First-principles data

Compound & Symmetry & System & Functional & Mixing enthalpy [meV per atom] & Ω (regular solution model) [eV per shared site] & net spin moment m_s [μ_B/atom] & Density ρ [g cm⁻³] & Volume expansion relative to Vegard's rule [%] \\
\hline
Ni0.125Mg0.875WO4 & P2/c & random-alloy phase & r2SCAN+U & 0.2 & 0.013 & 0.00 & 7.02 & 0.0 \\